First-principles data

Within HSE, the fluorine-zirconium pair (F_{O}–Zr_{Hf}) in monoclinic hafnium dioxide (ground-state configuration in each charge state) (remark: not checked against measurements) is found to have an Ω_rel for q = +1 with E_F at the valence-band maximum of 0.7 Å^3, a relaxation volume in charge state +1 with the Fermi level at the conduction band minimum of 0.8 Å^3, a slope of defect formation energy vs. (001) biaxial tensile strain, charge state +1, Fermi level at VBM of 9 meV/% and a dE_f/dε (uniaxial stress ∥ [100], tensile ε > 0, q = +1, E_F = E_VBM) of 25 meV/%.

The band of the bend of CH bonded to two C and O (mixed with the umbrella of CH3 bonded to C; 2 modes per cell) at the reacting site after the step O-SiMe3* + AlMe2(OiPr) → O-AlMe(OiPr)* + SiMe4 (earlier: SiMe3(NMe2) binds at O-H and loses NMe2 as HNMe2) on α-cristobalite SiO₂(101) surface with 4.9 single silanol groups per nm² (cell area 1.6 nm²) was studied in r2SCAN+rVV10 (remark: the product may have lower forms), where its portion of the band attributable to the stated motion equals 65 %.

A surface Ru atom (bonded to 9 Ru, and to Ru of the adsorbate; 1.2 Å below the adsorbate-free surface's top heavy atom) beside reacted (benzene)(1,3-cyclohexadiene)ruthenium (split into C6H8Ru (on O and Ru) and C6H6 (with no bond to the surface)) on (0001) face of ruthenium with 25% of its hcp hollows filled by oxygen in a 2×2 superstructure (0.99 nm⁻² coverage) was studied in PBEsol ΔSCF on r2SCAN+rVV10 geometries (remark: its lab check passed, but had no case like this; other products may be lower), where its Ru 3d5/2 core-level binding energy (CLBE, Fermi-level reference, aligned to one measured peak) equals 279.73 eV and its XPS chemical shift of Ru 3d5/2 from the substrate component equals -0.26 eV.

The carbon-magnesium pair (C_{O}–Mg_{Al}) in α-aluminium oxide (charge 0, spin 1/2, about C1 symmetry, nucleus: Al with 5 O at 1.87 to 1.98 Å and 1 C at 1.94 Å, 1.94 Å from the atom with the most spin) was studied in DD-PBE0 on HSE06 geometries (remark: the isotropic part lacks core polarization), where its ²⁷Al isotropic hyperfine coupling constant equals -39.6 MHz and its ²⁷Al anisotropic hyperfine constant b (A∥ = a + 2b) equals -0.52 MHz.

Within rev-vdW-DF2//r2SCAN+rVV10, SiMe4 adsorbed on Si(111), with one Cl on each top Si atom (molecular adsorption, coverage 0.87 nm⁻²) (remark: not checked against measurements) is found to have an electronic adsorption energy ΔE_ads, exothermic negative of -0.29 eV.

A surface N atom (bonded to 3 Si, and to Hf of the adsorbate; 0.2 Å above the adsorbate-free surface's top heavy atom) beside reacted Hf(NMe2)4 (split into C6H17HfN3 (on N and Si), H (on N) and C2H6N (on Si)) on bare (10-10)-oriented β-Si₃N₄ surface (0.76 nm⁻² coverage) was studied in HSE06 ΔSCF on r2SCAN+rVV10 geometries (remark: its lab check passed, but had no case like this; other products may be lower), where its N 1s core ionization energy (relative to the vacuum level of the surface with no adsorbate, calibrated using one experimental peak) equals 404.69 eV and its XPS chemical shift of N 1s from the substrate component equals 1.11 eV.

Within r²SCAN, layered hexagonal Al₀.₇₅Sc₀.₂₅N co-doped with 8.33 cat% Mg and 8.33 cat% Ti, held flat (fully relaxed, single Al₂₈Sc₁₂Ti₄Mg₄N₄₈ SQS) (remark: not checked against measurements) is found to have a relative energy with respect to the wurtzite phase of 55.0 meV per formula unit.

Within PBEsol on HSE06 geometries, La on Zr's site next to Sc on Zr's site in monoclinic ZrO2 (space group P21/c) (charge -1, spin 1/2, about C1 symmetry, nucleus: O with 1 Sc at 2.04 Å, 1 Zr at 2.09 Å, 1 O at 2.12 Å and 1 La at 2.37 Å, with the most spin) (remark: this charge is never the stable one) is found to have an isotropic hyperfine parameter a for ¹⁷O of -40.5 MHz, an anisotropic ¹⁷O hyperfine coupling constant b (A∥ = a + 2b) of -67.6 MHz, a nuclear quadrupole coupling constant of ¹⁷O of -6.69 MHz and an atomic spin population (Voronoi partitioning) of 0.430 electrons.